Simulation summary

Si3Ge (P-4m2) with Te on 3.12% of the Ge sites (3.8×10²⁰ cm⁻³), ordered alloy, periodic array of neutral dopants, at the undoped r2SCAN lattice, no spin-orbit coupling
functional: TASK on r2SCAN geometries
remark: the same calculation in HSE06 missed its lab check; the mass is rough, as the band is strongly mixed; the sampled k-points may miss some valleys
optical effective mass of the electrons: 0.448 m_e
unscreened plasma energy: 1.52 eV

Al7BN8 (Cm), Ag on Al's site, an ordered alloy, on the 4b site with 4 N neighbours at a mean 1.90 Å
functional: DD-RSH-CAM
emission width at 300 K (electron capture at charge -1): 0.58 eV

pristine molybdenum (110) substrate, surface Mo atom (bonded to 10 Mo, and to C of the adsorbate; level with the adsorbate-free surface's top heavy atom; one of 3 alike) beside reacted ZnMe2 (split into CH3Zn (on Mo) and CH3 (on Mo)), surface coverage 0.89 nm⁻²
functional: r2SCAN on r2SCAN+rVV10 geometries
remark: other products may be lower
Bader charge of Mo (ground state): 0.13 e
Bader charge of Mo (with the core hole, counting its charge): -0.31 e
range of the initial-state Mo 3d5/2 shifts over the like atoms (highest less lowest): 0.06 eV

zinc blende Zn0.67Mg0.33O with Se on 2.08% of the anion sites, stress-free, one quasi-random Zn32Mg16O47Se cell
functional: r2SCAN+rVV10
effective coordination number of Zn: 3.9
mean bond length of Zn: 1.975 Å
effective coordination number of Mg: 4.0
mean bond length of Mg: 1.965 Å
effective coordination number of O: 4.0
mean bond length of O: 1.970 Å

glassy ZrSiO4, reaction Si-O + NH3 → Si-NH2 + H-O of one molecule with one Si-O bond, 3 typical bonds, averaged
functional: r2SCAN on r2SCAN+rVV10 geometries
remark: barely checked against measurements; a learned potential made the glass; probably about 0.2 eV too low, to judge by coupled cluster on molecules; the search is unsure in glasses with a metal; includes the molecule's move from another atom, where it may react more easily; at some sites a higher saddle may lie on the way
activation barrier (from the molecule's lowest state beside the bond): 2.78 eV

bixbyite diindium trioxide (Ia-3, cubic), nitrogen-titanium pair (N_{O}–Ti_{In}), S = 1/2 center of charge +1 and roughly C1 symmetry, on the In site coordinated by 6 O at 2.19 Å on average
functional: PBEsol on HSE06 geometries
remark: this charge is never the stable one
net spin on all the In atoms: 0.01 electrons
net spin on all the N atoms: 0.70 electrons
net spin on all the O atoms: 0.31 electrons
net spin on all the Ti atoms: -0.02 electrons

columbium carbide (Fm-3m, cubic), germanium diffusion via vacancies, on the Nb sublattice, in a pair with one Nb vacancy
functional: DFT (r2SCAN)
remark: not checked against measurements
solute-vacancy binding energy (positive if they attract): 0.01 eV

La-doped zinc-blende Zn0.67Mg0.33O (4.17% of cation sites) with 2.08% compensating cation vacancies, relaxed lattice parameters and positions (zero stress), one Zn29Mg16La2O48 SQS, no configurational averaging
functional: DFT (r2SCAN)
remark: not checked against measurements
lattice constant a: 4.585 Å

aqueous conversion of [Ca(C6H5O7)(OH)(H2O)3]²⁻ (distorted capped trigonal prismatic, singlet, ligand bound by 1 alcohol OH and 2 carboxyl O, protonated at coordinated alcohol O) to [Ca(C6H5O7)(OH)(H2O)2]²⁻ (octahedral, singlet, ligand bound by 1 alcohol OH and 2 carboxyl O, protonated at coordinated alcohol O), balanced by liquid water; ligand, in any protonation state: citrate
functional: PBE0-D3(BJ)/SMD//B3LYP-D4 with no outer waters
remark: not checked against measurements
standard Gibbs energy change at 25 °C: 16.2 kJ/mol

aluminium nitride (P63mc, hexagonal), Mg_i at a pure-edge threading dislocation with b = 1/3⟨11-20⟩, Burgers vector 1/3⟨11-20⟩, line along [0001], glide plane (1-100), core structure: 4 ring, one defect per 10.0 Å of line
functional: HSE06 on r2SCAN geometries
remark: not checked against measurements
most stable charge state (at the core, Fermi level at mid-gap): 0.00 e
most stable charge state (in the bulk, Fermi level at mid-gap): 2 e
transition level above the bulk valence band (+2/+1, at the core): 2.06 eV
transition level above the bulk valence band (+1/0, at the core): 2.26 eV
transition level above the bulk valence band (0/-1, at the core): 3.23 eV
transition level above the bulk valence band (+2/0, in the bulk): 4.67 eV

reaction Ni(CH2CHCH)* → Ni* + CH2CHCH* on Ni-terminated δ-Ni2Si(100) (axes b < a < c) precovered with 8.6 SiCl per nm², A = 1.05 nm²
functional: optB88-vdW//rev-vdW-DF2
remark: the same calculation in rev-vdW-DF2 missed its lab check on clean surfaces' barriers; the layer rearranges into a higher form than its reference, and a lower one may exist; the layer has a lower arrangement that the search missed; the barrier may be far too high, as the path may not begin at the reactant's lowest pose; the saddle has no imaginary mode on a rigid slab
activation barrier from the adsorbed reactant: 2.49 eV

carborundum (F-43m, cubic), Na interstitial at the C-core Lomer dislocation, Burgers vector 1/2⟨110⟩, line along ⟨110⟩, glide plane (001), core structure: 5/7 ring, one defect per 12.3 Å of line
functional: dielectric-dependent r2SCAN hybrid on r2SCAN geometries
remark: the same calculation in r2SCAN missed its lab check in Si; the crystal between the cell's cores is strongly sheared
binding energy to the dislocation (positive if they attract, charge +1): 4.93 eV

osmium (P63/mmc, hexagonal), fluorine interstitial migration, along [001], the fastest diffusion direction
functional: PBEsol + harmonic transition-state theory on rescaled r2SCAN geometries and vibrations
remark: not checked against measurements; most of the impurity would be trapped at vacancies, so a measured diffusivity would be lower; reaching this path from the most stable site may cost more
log10 of the diffusivity in m²/s (100 °C): -19.6
log10 of the diffusivity in m²/s (400 °C): -13.6
log10 of the diffusivity in m²/s (800 °C): -10.8
activation energy of diffusion (Arrhenius slope at 400 °C): 1.01 eV
log10 of the diffusion prefactor D0 in m²/s (400 °C): -6.0

amorphous ternary oxide containing indium and gallium in a mole ratio of 1 to 2, O atom (neighbours Ga at 1.87 Å (which has 4 O), In at 2.08 Å (5 O), In at 2.11 Å (5 O)), non-defective cell, melt-quench realization 8, spectrum broadened by 1 eV, photon energies calibrated using the experimental ZnO peak
functional: r2SCAN with a full core hole
remark: such values missed their lab check; a learned potential made the glass
onset of the O K-edge absorption (where the cross-section reaches 0.25 Mb): 532.02 eV
centroid of the O K-edge absorption (over 528 to 548 eV): 538.40 eV
peak energy of the O K-edge absorption (1st of 4 peaks): 533.3 eV
peak energy of the O K-edge absorption (2nd of 4 peaks): 534.5 eV
peak energy of the O K-edge absorption (3rd of 4 peaks): 537.8 eV
peak energy of the O K-edge absorption (4th of 4 peaks): 544.0 eV

H segregated at the Σ3 (111)[1-10] symmetric tilt grain boundary in fcc Al, one impurity atom per 0.83 nm²
functional: RPBE
remark: only its sign in r2SCAN was checked against measurements
Rice-Wang change in the work of separation per solute atom (negative if embrittling) (solute at its most stable site on either fracture surface): -0.48 eV

β-ZrF4(100), ligand transfer F* + TiBr4 → Br* + TiFBr3, which hands Br to a top Zr atom (originally bonded to 6 F), 1.54 nm² cell
functional: rev-vdW-DF2//r2SCAN+rVV10
remark: r2SCAN+rVV10 missed its lab check on barriers; a higher saddle may lie on the way; a more strongly bound state lies off this path; the saddle may be that of another motion
overall barrier (largest rise from any state to a later one, desorption included): 0.57 eV